Computed values

We ran SevenNet-0 (machine-learned potential) on HfGeO4 [Cmmm] (remark: without LO-TO splitting) and found that its top optical phonon is 767 cm-1. When ordered WS$_{1.5}$Te$_{0.5}$ [Pmc2$_{1}$, orthorhombic] (-2.4% [100] uniaxial strain) is calculated with PBE+D3(BJ), the volume is 18.9 Å³/atom. We ran DFT-PBEsol on LiTaO$_{3}$ [Cmcm, orthorhombic] ((100)-plane biaxial strain: -3%, cell clamped out of plane) and found that its mean distance to the nearest neighbour is 1.870 Å, its shortest distance from Li to its first shell of neighbours is 1.858 Å and its longest distance from Li to its first shell of neighbours is 2.028 Å. When a two-dimensional crystal of ordered GeAs$_{0.5}$P$_{0.5}$ (biaxially strained in plane by +1.5%) is calculated with DFT-PBE (remark: doubtful), the ionization energy is 5.40 eV.